First-principles data

Crystal & Case & Method & Weight of Mg-centered 3s orbitals in the relaxed anion's excess-electron orbital [%] & Weight of Cl-centered 3p orbitals in the relaxed anion's excess-electron orbital [%] & Portion of the geometry-optimised anion's extra-electron orbital falling outside the shells occupied in the free atoms [%] & r$_{rms}$ (added-electron orbital, anion at its optimized geometry) [Å] \\
\hline
gaseous MgCl(NEtMe) & name: chloro(ethylmethylamido)magnesium & ωB97M-V//ωB97X-D3(BJ) & 59 & 5 & 27 & 2.4 \\